We ran rev-vdW-DF2 on the band of the antisymmetric C-H stretch of CH3 bonded to O (the lower in wavenumber of 2 such; 2 modes per cell) at the reacting site after the step Si-H* + Si(nPr)(OMe)3 → Si-Si(nPr)(OMe)2* + MeOH on (2×1)-reconstructed Si(100) surface with each dimer atom capped by a single H (1.2 nm² cell) (remark: not checked against measurements; the product may have lower forms) and found that its infrared intensity I_⊥ (per cell, field perpendicular to the surface plane) is 4.9 km/mol. We ran GGA-PBEsol on randomly distributed substitutional Sc on Al sites in Al3Sc (scandium trialuminide) (Pm-3m) (2.9 per 100 lattice sites, or 4% of the Al sites) and found that its density of states at the Fermi level is 0.41 states/(eV atom). We ran r2SCAN+rVV10 on a coherent epitaxial Ta film on Pd(111) and found that its lesser of the two principal misfit strains, relative to the layer's own bcc (110) (positive if stretched) is -16.5 %, its algebraically larger principal epitaxial strain, with the film's own bcc (110) as the unstrained reference (tensile positive) is 2.3 % and its biaxial strain ε vs. fcc (111) at equal volume per atom (tensile > 0) is -6.3 %. When the 22 non-hydroxyl O atoms (those within 4 Å of the defect) at an O vacancy holding two H (charge +2; as one H on metal and a hydroxyl; the missing O was bonded to 1 In, 1 Ga and 2 Zn; nearest metals Ga at 1.8 Å, Zn at 2.1 Å, In at 2.3 Å, Zn at 2.5 Å and Zn at 3.3 Å) in InGaZnO4 quenched into the amorphous state at 270 K ps⁻¹ is calculated with r²SCAN (remark: not checked against measurements; a learned potential made the glass; without the cell's charged background, about 0.2 eV higher per unit of positive charge), the initial-state contribution to the mean oxygen 1s binding-energy shift from the same atoms in the absence of the defect is 0.07 eV. When the gas-phase reaction Ir(Me-amd)(CO)2 → Ir(CO)2 + Me-amd (Me-amd: N,N'-dimethylacetamidinato) is calculated with a collision-limit estimate on ωB97M-V//PBE0-D3(BJ) (remark: not checked against measurements; unsure, as CCSD(T) disagrees; spin-orbit coupling is treated only roughly), the maximum possible log10 k∞ at 200 °C, k∞ in s⁻¹ is -24.6, the maximum possible log10 k∞ at 300 °C, k∞ in s⁻¹ is -16.9 and the maximum possible log10 k∞ at 400 °C, k∞ in s⁻¹ is -11.5. When the gas-phase dissociation GaCl2(NMe2) → GaCl2 + NMe2 is calculated with B2GP-PLYP-D3(BJ)//ωB97X-D3(BJ) (remark: not checked against measurements), the ΔE_diss(0 K) is 3.24 eV. We ran r²SCAN on interstitial H diffusion in MoN (molybdenum mononitride) (Pnma) (at the highest saddle for diffusion within the (100) plane, H next to 1 N, host N displaced off the lattice sites) and found that its minimum H-N distance is 1.03 Å, its off-centre distance of hydrogen from the closest ideal nitrogen site (vacated) is 0.79 Å and its H jump distance is 1.78 Å. We ran PBEsol ΔSCF on r2SCAN+rVV10 geometries on a surface Zn atom (bonded to 4 O, and to Cl of the adsorbate; 1.0 Å below the adsorbate-free surface's top heavy atom) beside the adsorbed product of the step O-H* + MoO2Cl2 → O-MoO2Cl* + HCl on hydroxylated wurtzite ZnO(0001), with 5.6 bridging OH per nm² (coverage 0.92 per nm²) (remark: its lab check passed, but had no case like this; the slab has an unscreened polarization field; the slab's own field lowers the top's lines by roughly 0.2 eV against the substrate's; the product may have lower forms) and found that its Zn 2p3/2 relative binding energy (substrate line set to zero) is 0.28 eV. We ran rev-vdW-DF2 on the W(100) slab with a single Ge-for-W substitution at 1.5 Å depth (remark: this method missed its lab check on pure metals) and found that its formation energy of substitutional Ge on the W site (referenced to the elemental solids) is 1.13 eV and its segregation energy E_seg with respect to the same type of site at a depth of 4.6 Å (negative if this site is favoured) is -0.37 eV. When bis(ethylcyclopentadienyl)ruthenium adsorbed on a full inhibitor layer of tris(dimethylamino)(methyl)silane (bound by SiMe(NMe2)3 + H* → SiC5H15N2* + C2H7N; 1.4 per nm²), less one molecule per cell, on amorphous SiO2 with 4.1 OH per nm² (1.45 nm² cell) is calculated with transition-state theory on ωB97M-V//r2SCAN+rVV10 (remark: not checked against measurements; one patch of a glass that a learned potential made; the slab has a lower form; with estimated vibrations), the Arrhenius parameter E_a of molecular desorption at 250 °C is 1.13 eV, the 150 °C rate constant for desorption as the intact molecule, as log10(k/s⁻¹) is 4.7, the 250 °C rate constant for desorption as the intact molecule, as log10(k/s⁻¹) is 7.3 and the 350 °C rate constant for desorption as the intact molecule, as log10(k/s⁻¹) is 9.1. When the reaction [C6H13S]* + Ru(tmm)(CO)3 → [C6H13S]Ru(tmm)(CO)2* + CO (Ru(tmm)(CO)3 = tricarbonyl(trimethylenemethane)ruthenium) at a full inhibitor layer of hexanethiol (bound by HexSH → C6H13S* + ½ H2; 5.7 per nm²) on bare (0001) face of ruthenium (1.57 nm² cell) is calculated with rev-vdW-DF2//r2SCAN+rVV10 (remark: not checked against measurements; a spectator ligand has slipped on or left its metal), the ΔE_rxn (separated reactants → adsorbed products) is 1.18 eV and the ΔE_r for non-interacting reactants going to non-interacting products is 2.50 eV. When Ni on Cu's site at the 1/2⟨110⟩ edge dislocation in Cu (Fm-3m) (Burgers vector 1/2⟨110⟩, line along ⟨112⟩, glide plane (111), one defect per 8.7 Å of line) is calculated with GGA-PBEsol (remark: the same calculation in r2SCAN missed its lab check), the defect–dislocation binding energy, positive for attraction is 0.03 eV. When a free-standing (100) nanofilm (thickness 1.1 nm) of Mo (molybdenum) (Im-3m) (7 atomic layers, with 10.1 Cl atoms/nm² adsorbed in an ordered layer on the top face, 300 K, current along [001], by projection on atomic spheres) is calculated with r²SCAN (remark: its moments are unsure; the adsorbed atoms are so close that they probably repel and overlap; a lower magnetic state may have been missed), the fraction of the ballistic conductance carried by layer 6 from the top is 7.4 % and the fraction of the ballistic conductance carried by layer 7 from the top is 31.8 %. When the P–W pair (neutral atoms, isolated) (lowest electronic state found, positive if the W end is positive) is calculated with scalar-relativistic r2SCAN, the dipole moment with the atoms 2 Å apart is 3.39 D. When the elementary step Al(C2H5)2F* → Al(C2H5)F* + C2H5* on NiAl(110) with mixed Al/Ni termination is calculated with rev-vdW-DF2 (remark: this method missed its lab check), the activation energy from the adsorbed reactant is 0.25 eV and the energy of the activated complex relative to the reactant in the gas phase is -1.23 eV. We ran r2SCAN ΔSCF on r2SCAN+rVV10 geometries on a surface Rh atom (bonded to 12 Rh; 2.2 Å below the surface's top heavy atom; one of 16 alike) of bare Rh(111) and found that its BE(Rh 3d5/2) relative to the Fermi edge with single-line experimental calibration is 307.41 eV, its Rh 3d5/2 relative binding energy (substrate line set to zero) is 0.19 eV, its Rh 3d5/2 XPS shift due to initial-state effects, measured from the substrate's own peak is 0.15 eV and its final-state contribution to the Rh 3d5/2 core-level shift relative to the substrate peak is 0.04 eV. We ran r²SCAN on MoSi2 (I4/mmm) (C11b structure, in tension along [110], other stresses relaxed) and found that its separation of the molybdenum–silicon neighbours most extended by the load at 0% applied tensile strain is 2.605 Å, its separation of the molybdenum–silicon neighbours most extended by the load at 1% applied tensile strain is 2.623 Å, its separation of the molybdenum–silicon neighbours most extended by the load at 2.5% applied tensile strain is 2.651 Å, its separation of the molybdenum–silicon neighbours most extended by the load at 5% applied tensile strain is 2.699 Å, its separation of the molybdenum–silicon neighbours most extended by the load at 7.5% applied tensile strain is 2.748 Å and its separation of the molybdenum–silicon neighbours most extended by the load at 10% applied tensile strain is 2.797 Å. We ran PBEsol + Boltzmann transport with a constant relaxation time on In9Ni13 (C2/m) (r2SCAN structure, axes b < c < a) (remark: the same calculation in r2SCAN missed its lab check on Hall coefficients for a constant mean free path) and found that its direction-averaged ordinary low-field Hall coefficient R_H at 295 K (negative for electrons) is -0.792 ×10⁻¹⁰ m³/C. When O2 adsorbed on Si-terminated NbSi2(10-12) is calculated with rev-vdW-DF2 (remark: this method missed its lab check on binding energies; some starts fell apart, so it may be short-lived), the ΔG_ads (harmonic approximation, 200 °C, 10 Pa) is -1.44 eV, the ΔG_ads (harmonic approximation, 300 °C, 10 Pa) is -1.19 eV and the ΔG_ads (harmonic approximation, 400 °C, 10 Pa) is -0.95 eV. We ran harmonic transition-state theory on r2SCAN+rVV10//rev-vdW-DF2 on the reaction Ti(N(CH3)2)2* → Ti(CH3NCH2)(N(CH3)2)* + H* on Al-terminated γ-TiAl(110) (remark: the same calculation in rev-vdW-DF2 missed its lab check on barriers; the barrier may be too low, as DFT didn't follow the whole path; the slab's lower magnetic state isn't used) and found that its log10 of the reverse reaction rate per site in s⁻¹ at unit coverages and 300 °C is 5.5. When the R3m phase of InGaZnO4 with tin impurities occupying 6.25% of the gallium lattice sites (7.7×10²⁰ per cm³) (crystal with Ga and Zn in separate layers, periodic array of neutral dopants, at the undoped r2SCAN lattice, no spin-orbit coupling) is calculated with r²SCAN (remark: not checked against measurements), the E_F − E_C is 0.980 eV. When interstitial He in CuAl2 (I4/mcm) (most stable site, He next to 2 Al, host Al displaced off the lattice sites, He taken from He gas) is calculated with RPBE on rescaled r2SCAN geometries (remark: not checked against measurements), the solution energy E_sol excluding zero-point energy is 2.20 eV and the impurity solution energy after r2SCAN zero-point correction is 2.27 eV. When tetrakis(dimethylamido)hafnium adsorbed on a full inhibitor layer of trimethoxy(propyl)silane (bound by Si(nPr)(OMe)3 → SiC5H13O2* + CH3O*; 1.7 per nm²) on TiN(100) (clean surface) (1.78 nm² cell) is calculated with transition-state theory on r2SCAN+rVV10 (remark: not checked against measurements; its electronic state is in doubt; with estimated vibrations), the 150 °C rate constant for desorption as the intact molecule, as log10(k/s⁻¹) is 11.9. We ran B2GP-PLYP-D3(BJ)//ωB97X-D3(BJ) on gaseous SnCl (name: tin monochloride) (remark: not checked against measurements) and found that its vertical ionization energy is 7.19 eV, its adiabatic ionization energy is 7.13 eV, its EA (vertical) is 1.16 eV, its AEA is 1.30 eV and its vertical detachment energy of the anion is 1.39 eV. We ran DFT-LDA on rutile TiO2 with 1 Ca for Ti and 1 O vacancy in 16 formula units (lowest arrangement found, stress-free, space group Fmm2, the ideal rutile cell's axes a ≤ b, single domain at 0 K and fixed strain) (remark: the same calculation in r2SCAN+rVV10 missed its lab check; the rutile cell can't hold a distortion that may lower it; the cell is polar, so this may be a frozen ferroelectric's response; undoped rutile TiO2 comes out much too soft) and found that its average static dielectric constant is 139, its static dielectric constant along a is 87.4, its static dielectric constant along b is 87.4 and its c-axis static κ is 242. When the dissociative attachment process e + SnF3Br → Br⁻ + SnF3 in the gas phase is calculated with CCSD(T)//ωB97X-D3(BJ) (remark: not checked against measurements), the thermochemical threshold at 0 K is -0.15 eV. We ran CCSD(T)//ωB97X-D3(BJ) on the dissociative attachment process e + CH2Cl2 → Cl⁻ + CH2Cl in the gas phase (remark: not checked against measurements) and found that its thermochemical threshold at 0 K is -0.21 eV. When the gas-phase electron-impact dissociative ionization InCl2I + e⁻ → I⁺ + InCl2 + 2e⁻ is calculated with r2SCAN-D4//ωB97X-D3(BJ) (remark: not checked against measurements), the thermochemical threshold at 0 K is 12.94 eV. We ran RPBE//rev-vdW-DF2 on H2O adsorbed on the Mo/N-terminated (001) surface of β-Mo2N (remark: the same calculation in rev-vdW-DF2 missed its lab check) and found that its E_ads (negative if bound) is -0.35 eV. When a surface Si atom (bonded to 3 Co and 3 Si, and to Se of the adsorbate; level with the adsorbate-free surface's top heavy atom) beside reacted H2Se (split into HSe (on Co and Si) and H (on Co)) on clean Si-Co-Si trilayer-terminated CoSi2(111) (coverage 0.91 per nm²) is calculated with r2SCAN ΔSCF on r2SCAN+rVV10 geometries (remark: its lab check passed, but had no case like this; other products may be lower), the BE(Si 2p3/2) relative to the Fermi edge with single-line experimental calibration is 99.34 eV, the Si 2p3/2 relative binding energy (substrate line set to zero) is -0.05 eV, the Si 2p3/2 XPS shift due to initial-state effects, measured from the substrate's own peak is 0.03 eV and the final-state contribution to the Si 2p3/2 core-level shift relative to the substrate peak is -0.08 eV. We ran r2SCAN+rVV10 on tetragonal (P42/nmc) ZrO2 doped with Sc on 6.25% of the cation sites, with compensating vacancies on 1.56% and uncompensated vacancies on 3.12% of the O sites (stress-free, one quasi-random Zr30Sc2O61 cell) (remark: not checked against measurements) and found that its shortest edge length of the pseudo-cubic unit cell is 5.073 Å, its intermediate pseudocubic lattice parameter is 5.075 Å and its largest pseudocubic lattice parameter is 5.168 Å. When the 36 In atoms in amorphous indium gallium zinc oxide with an atomic ratio of In:Ga:Zn = 3:1:2 (defect-free, quenched sample 5) is calculated with r2SCAN with semicore states (remark: such values missed their lab check, which had only other elements; a learned potential made the glass), the absolute indium-115 quadrupolar coupling C_Q averaged over all indium atoms is 213 MHz, the mean absolute ¹¹⁵In quadrupolar coupling constant C_Q over the 4 sites coordinated by 4 O atoms is 263 MHz, the mean absolute ¹¹⁵In quadrupolar coupling constant C_Q over the 20 sites coordinated by 5 O atoms is 213 MHz and the mean absolute ¹¹⁵In quadrupolar coupling constant C_Q over the 12 sites coordinated by 6 O atoms is 197 MHz.